Within PBEsol, a (010) slab of ordered W0.5Mo0.5Si2 in P21/m (6.8-Å-thick slab) is found to have a WF of 4.3 eV.
Within r²SCAN+D3(BJ), a 2D sheet of ordered SnS0.5Se1.5 in Cm (1-layer) is found to have an energy of cleavage of 0.3 J/m².